DFT results

1. O vacancy holding one H in amorphous Ga-Zn oxide (Ga:Zn = 1:1), mean over 9 sites with 2 Ga + 1 Zn around the site: HSE06 (remark: a learned potential made the glass; not checked against measurements) lowest single-hop barrier from metal-bound H to hydroxyl, charge state +1 1.41 eV
2. monoclinic HfO2(001) between TaC(001) electrodes, Ta atom (bonded to 5 C at 2.16 to 2.29 Å and 1 Hf at 3.08 Å; in the electrode's outer plane) in a stack: LAK ΔSCF on r²SCAN geometries (remark: atoms' shifts narrowly missed their lab check; one small model of the interface) shift in Ta 4f core-electron binding energy (CEBE) on going from TaF5 gas (vacuum-level zero) to the solid (Fermi-level zero) -12.25 eV, XPS binding-energy shift of Ta 4f referenced to the average line in the electrode's interior -0.41 eV
3. one Au atom on free-standing monolayer 1H-MoTe2 with one Mo vacancy, at its deepest site: r²SCAN+rVV10 normal distance to the central plane of the 2D layer 0.17 Å, net atomic charge of Au from Bader analysis -0.39 e, m_Hirshfeld(Au) 0.02 Bohr magnetons, total spin moment M_tot 1 Bohr magnetons, minimum Au–Te distance 2.66 Å
4. isolated Ru adatom on Ta(110) with 25% Sn in the top layer: r²SCAN+rVV10 (remark: not checked against measurements; the added element's arrangement is assumed) activation energy for adatom exchange with a surface atom 0.942 eV
5. rhombohedral LaAlO3 [R-3c], N on O's site next to a vacancy of La, charge +2, C1 symmetry, local vibrational mode: the highest of 3 found about its light atoms: RPBE at r²SCAN's lattice (remark: its lab check passed, but had no case like this; the structure may be metastable in r2SCAN; further local modes may be missing) harmonic vibrational wavenumber 1130 1/cm
6. a free-standing (011) film of 8 cation layers cut from polar orthorhombic (Pca21) HfO2, polar axis c, bare, faces named by its polarization as cut: r²SCAN+rVV10 (remark: not checked against measurements; the film left that phase as it relaxed, and what it became depends on the search) slab energy in excess of the bulk crystal divided by the total area of both surfaces 1.796 J m-2, energy with respect to the bulk monoclinic (P21/c) phase 565.3 meV per cation, vacuum level offset ΔE_vac (positive polar face minus negative polar face) 0.00 eV
7. AlMe2(OiPr) adsorbed on bare Ru(0001), coverage 0.99 per nm², intact: rev-vdW-DF2 (remark: the same calculation in r2SCAN+rVV10 missed its lab check; counts from the monomer, though the vapour can be largely dimers; at best metastable, as a reacted form is lower in r2SCAN+rVV10) adsorption energy (negative if bound) -2.10 eV
8. clean Rh(111), O atom (bonded to 3 Rh of the surface) of reacted RuO4 (split into O3Ru (on Rh) and O (on Rh)), coverage 1.01 per nm²: r²SCAN ΔSCF on r²SCAN+rVV10 geometries (remark: not checked against measurements; other products may be lower) O 1s binding energy shift relative to O bonded to Ru in gas-phase RuO4 (work function of the adsorbate-free surface added) -4.35 eV, initial-state part of BE(O 1s) + Φ(adsorbate-free surface) − BE(1s of Ru-bonded O in RuO4 gas) -0.70 eV, final-state term of ΔBE(O 1s) vs. O bonded to Ru in gas-phase RuO4, after adding the work function Φ of the adsorbate-free surface -3.65 eV
9. N(CH3)2(ads) → CH3NCH2(ads) + H(ads) on Al3Sc(111) with mixed Al/Sc termination: harmonic transition-state theory on RPBE//rev-vdW-DF2 log10 k_fwd (s⁻¹) at 200 °C 4.6, log10 k_fwd (s⁻¹) at 300 °C 6.0, log10 k_fwd (s⁻¹) at 400 °C 7.1, log10 of the backward rate constant in site⁻¹ s⁻¹ at 300 °C and unit coverages 3.1
10. nickel monoaluminide (NiAl) [Pm-3m, no. 221], chemical (antisite) disorder, long-range order parameter 0.00, where 1 is ordered and 0 random, atoms at rest, averaged over directions: PBEsol + Kubo-Greenwood (remark: not checked against measurements; the lattice partly rebuilt itself on relaxing; a cell changed shape, which a film might not allow) ρ_res 88.8 μΩ·cm
11. H_i near the SiO2/GaN interfaces (polar faces of GaN), 3.6 Å into the amorphous SiO2 from interface 2, the N face, (000-1), of GaN against SiO2, bonded to 1 O at charge +1, bonded to 1 Ga at charge -1: HSE06 (remark: one site in one model) total spin moment in charge state -1 0.00 Bohr magnetons, nearest-neighbor distance of the H atom, to Ga, charge state -1 1.538 Å, partial charge of the hydrogen atom from intrinsic atomic orbitals, charge state -1 -0.17 e
12. fluorinated bixbyite In2O3(111) slab with 3.4 F_bridge per nm² plus 4.5 adsorbed HF per nm², 1.78 nm² cell: r²SCAN+rVV10 (remark: a rebuilt layer, which a real surface needn't reach; from a provisional projection) initial-state average ICOHP of the back bonds to In left unbroken, for surface O that gains 1 added H neighbors -4.22 eV, average O-In back-bond ICOHP after surface modification (unbroken bonds, surface O with 1 added H) -3.26 eV
13. reaction 2 MoOF4(g) + 3/4 Si2H6(g) → Mo(s) + MoO2F2(g) + 3/2 SiF4(g) + 9/4 H2(g): ωB97M-V with measured sublimation enthalpies (remark: this method missed its lab check) enthalpy of reaction at 298 K -7.94 eV
14. a free-standing (010) film of 6 cation layers cut from monoclinic (P21/c) Hf0.5Zr0.5O2, Hf and Zr in alternate planes, at +1.5% biaxial strain, bare: r²SCAN+rVV10 (remark: this method missed its lab check) deviation of the cation interplanar spacing d_1,2 from its bulk value (planes indexed from the surface, averaged over the two film surfaces) -8.0 %, deviation of the cation interplanar spacing d_2,3 from its bulk value (planes indexed from the surface, averaged over the two film surfaces) 2.2 %, deviation of the cation interplanar spacing d_3,4 from its bulk value (planes indexed from the surface, averaged over the two film surfaces) -0.6 %
15. gamma2′-AuCd, r2SCAN structure, axes b < a < c: PBEsol + Boltzmann transport with a constant relaxation time (remark: the same calculation in r2SCAN missed its lab check on Hall coefficients for a constant mean free path; the mean Hall coefficient's sign depends on the scattering that is assumed) ordinary low-field Hall coefficient RH for B ∥ a at 295 K (negative for electrons) 0.095 ×10⁻¹⁰ m³/C, low-field Hall coefficient R0 for H ∥ b at T = 295 K -0.246 ×10⁻¹⁰ m³/C, weak-field ordinary Hall constant at 295 K for a c-axis field (positive if hole-like) 0.053 ×10⁻¹⁰ m³/C, ordinary Hall coefficient R0 in the weak-field limit at 295 K, averaged over directions (negative for electron-like carriers) -0.033 ×10⁻¹⁰ m³/C
16. low quartz (silicon dioxide), F–vacancy complex (FO–VSi), charge -2, C1 symmetry, local vibrational mode: the only one, mainly a stretch of Si-F, in a phonon gap: r2SCAN (remark: its lab check passed, but had no case like this) harmonic frequency shift on substituting ³⁰Si for ²⁸Si at a neighboring site 1.57 Å from the defect F atom -13.4 1/cm
17. amorphous indium gallium zinc oxide with an atomic ratio of In:Ga:Zn = 1:2:1, 18 In atoms, defect-free, quenched sample 2: HSE06 on r²SCAN geometries (remark: such values missed their lab check, which had only other elements; a learned potential made the glass) mean absolute C_Q(¹¹⁵In) (all sites) 229 MHz, magnitude of the ¹¹⁵In quadrupole coupling constant C_Q averaged over the 10 atoms with 5 O nearest neighbors 239 MHz, magnitude of the ¹¹⁵In quadrupole coupling constant C_Q averaged over the 6 atoms with 6 O nearest neighbors 196 MHz
18. clean W(110), tetrakis(dimethylamido)hafnium adsorbed on a full inhibitor layer of methoxytrimethylsilane (bound by SiMe3(OMe) → SiC4H11O* + ½ H2; 2.7 per nm²), less one molecule per cell,, 1.48 nm² cell: rev-vdW-DF2//r²SCAN+rVV10 (remark: not checked against measurements; its electronic state is in doubt) molecular adsorption energy (negative if bound) -0.96 eV
19. polar Pca2₁ ZrO2 containing Tm on 12.5% of cation sites together with compensating O-site vacancies on 3.12% of O sites, stress-free, one quasi-random Zr28Tm4O62 cell, single domain, axis 1 the long one and 3 along the polarization as counted from fluorite: LDA (remark: not checked against measurements; the polar phase is strongly distorted; functionals disagree widely) 33 component of the piezoelectric strain tensor d -1.3 pm/V, d33,f of a substrate-clamped film along the c axis -1.23 pm/V
20. amorphous In-Ga oxide (In:Ga = 3:1), O atom (bonded to 1 In and 2 Ga; 2.96 Å from the defect) at interstitial H (charge -1; as H on metal; nearest metals In at 1.8 Å, In at 1.9 Å, Ga at 3.1 Å, In at 3.2 Å and In at 3.4 Å): LAK on r²SCAN geometries (remark: such values missed their lab check; a learned potential made the glass; usually not the lowest form at this charge; includes a lasting rearrangement of the glass) C_Q (e²qQ/h) of ¹⁷O 5.40 MHz
21. diamond cubic silicon [Fd-3m, no. 227], Al–Au complex (AlSi–AuSi), charge +1, spin 1/2, about Cs symmetry, nucleus: Si with 3 Si at 2.34 to 2.36 Å and 1 Au at 2.42 Å, with the most spin: PBEsol on HSE06 geometries (remark: the isotropic part lacks core polarization) A_iso(²⁹Si) -38.3 MHz, axial spin-dipolar term b of the ²⁹Si A-tensor (A∥ = a_iso + 2b) -19.6 MHz
22. gas-phase dissociative electron attachment e⁻ + AlCpCl2 → AlCl2 + Cp⁻: CCSD(T)//ωB97X-D3(BJ) (remark: not checked against measurements) minimum energy thermochemically required for the reaction at 0 K 1.62 eV
23. gas-phase abstraction Hf(N(CH3)2)4 + H → Hf(CH3NCH2)(N(CH3)2)3 + H2: ωB97X-D3(BJ) length of the reacting C–H bond in the first reactant 1.10 Å, Mayer bond order of the reacting C-H bond in the first reactant 0.95, Hirshfeld charge of Hf in the first reactant 0.70 e, reaction-centre C charge in the first reactant by Hirshfeld partitioning -0.07 e
24. initially bare Cu(100), after adsorbing 7.9 H per nm², reaction H(g) → H(surface), 1.01 nm² cell: r²SCAN+rVV10 (remark: this method missed its lab check; a rebuilt layer, which a real surface needn't reach) average ΔE of reaction over the coverage range from zero to the present coverage -2.60 eV